An O atom (neighbours Ga at 1.79 Å (which has 4 O), Ga at 1.84 Å (4 O), In at 2.23 Å (6 O)) in a-InGaZnO₄ obtained at a quenching rate of 3 K ps⁻¹ (defect-free, quenched sample 5, 1 eV broadening, energy scale calibrated to ZnO's measured peak) was studied in r2SCAN with half a core hole (remark: such values missed their lab check; a learned potential made the glass), where its photon energy at which the O K-edge absorption cross section first reaches 0.25 Mb equals 532.17 eV, its normalized first moment of the O K-edge XAS spectrum over 528–548 eV equals 539.26 eV, its O K-edge NEXAFS peak position (1st of 3) equals 534.1 eV, its photon energy of O K-edge absorption peak 2 of 3 equals 538.9 eV and its energy of the 3rd of 3 peaks in the O K-edge XAS spectrum equals 545.7 eV.
An O atom (neighbours Zn at 1.95 Å (which has 4 O), Zn at 2.03 Å (4 O), Zn at 2.16 Å (4 O), In at 2.25 Å (6 O)) in In-Zn-O in the amorphous phase (In:Zn at. ratio 1:5) (defect-free, quenched sample 3, 1 eV broadening, energy scale calibrated to ZnO's measured peak) was studied in LAK with a full core hole on r2SCAN geometries (remark: such values missed their lab check; a learned potential made the glass), where its photon energy at which the O K-edge absorption cross section first reaches 0.25 Mb equals 531.61 eV, its normalized first moment of the O K-edge XAS spectrum over 528–548 eV equals 537.90 eV, its O K-edge NEXAFS peak position (1st of 3) equals 533.5 eV, its photon energy of O K-edge absorption peak 2 of 3 equals 536.6 eV and its energy of the 3rd of 3 peaks in the O K-edge XAS spectrum equals 543.0 eV.